MoCl5 adsorbed on Mo(110), with half a layer of O in threefold hollows (2×1), coverage 0.89 per nm², intact
functional: r2SCAN+rVV10
remark: not checked against measurements; partly dissociated, with a bond stretched by over 18%; at best metastable, as a reacted form is lower in r2SCAN+rVV10
adsorption energy (negative if bound): -2.51 eV

dissociation of SiBr3N(CH3)2* into SiBr2N(CH3)2* and Br* on Si-terminated hexagonal MoSi2(10-11)
functional: optB88-vdW//rev-vdW-DF2
remark: the same calculation in rev-vdW-DF2 missed its lab check; the saddle is mainly another motion than the bond's breaking
activation barrier from the adsorbed reactant: 0.70 eV
energy of the transition state relative to the gas-phase reactant: -0.17 eV

AlNi in Pm-3m, No. 221, fluorine trapped by the aluminum vacancy, F coordinated by 2 Al, one Ni displaced from its lattice site onto the Al sublattice, vacancy formation energy included, referenced to F2 gas and elemental Al
functional: r²SCAN
remark: not checked against measurements
solution energy (without zero-point energy): 0.46 eV
solution energy (with zero-point energy): 0.47 eV

CH on Se's site in free-standing monolayer InSe
functional: rev-vdW-DF2
most stable charge with Fermi level in mid gap: -1 e

gas-phase dissociative ionization e⁻ + Zr(NH2)2(NMe2) → Zr(NH2)(NMe2) + NH2⁺ + 2 e⁻
functional: ωB97M-V//ωB97X-D3(BJ)
remark: not checked against measurements; a ground state's spin is unsure; spin-contaminated
thermochemical threshold energy at 0 K: 15.59 eV

gas-phase abstraction from MoOCl4 by SiH3 to form MoOCl3 and SiH3Cl
functional: r2SCAN-D4//ωB97X-D3(BJ)
remark: the same calculation in ωB97M-V missed its lab check on transition metals' reaction enthalpies
reaction enthalpy at 298 K: -211.9 kJ/mol

the gas-phase dissociative electron attachment e⁻ + GeMe3(OAc) → GeMe2(OAc) + CH3⁻
functional: PBE0-D3(BJ)//ωB97X-D3(BJ)
remark: not checked against measurements
thermochemical threshold energy at 0 K: 3.46 eV

gas-phase dissociative ionization e⁻ + MoO2EtCl → MoO2Cl⁺ + C2H5 + 2 e⁻
functional: PBE0-D3(BJ)//ωB97X-D3(BJ)
remark: not checked against measurements
thermochemical threshold energy at 0 K: 12.16 eV

the reaction acac* + HCOOH* → Hacac* + HCOO* on Ru(10-11), Hacac: acetylacetone (enol), acac: acetylacetonate
functional: optB88-vdW//rev-vdW-DF2
remark: the same calculation in rev-vdW-DF2 missed its lab check
activation barrier from the separately adsorbed reactants: 0.30 eV

Al2Cu in I4/mcm, No. 140, interstitial C paired with interstitial H, structure: θ phase, supercell: 96 sites, pair distance: 3.86 Å, shared host neighbors: 1, Al neighbors: 5 for C, 2 for H
functional: r²SCAN
remark: not checked against measurements
binding energy (positive if they attract): 0.126 eV

dissociative attachment process e + WO3 → O + WO2⁻ in the gas phase
functional: B2GP-PLYP-D3(BJ)//ωB97X-D3(BJ)
remark: not checked against measurements; spin-contaminated
thermochemical threshold energy at 0 K: 4.38 eV

uncovered (0001) face of cobalt, surface Co atom (bonded to 9 Co, and to C of the adsorbate; 0.1 Å above the adsorbate-free surface's top heavy atom; one of 3 alike) beside reacted AlMe2Cl (split into CH3Al (on Co), CH3 (on Co) and Cl (on Co)), areal coverage of 1.19 per square nanometer
functional: r2SCAN+rVV10
remark: other products may be lower
shortest bond length Co-Co: 2.42 Å
longest bond length Co-Co: 2.49 Å
bond length Co-C (to the adsorbate): 2.16 Å